DFT results

CoPtV₂Si₄ (Pm, No. 6); WC; total magnetic moment per atom 0.03 Bohr magnetons per atom
LaY₂Co₄Pb₂ (C2/m, No. 12), keeping the LaY₂Co₄Ga₂ lattice; r2SCAN meta-GGA; total magnetic moment per atom 0.41 Bohr magnetons per atom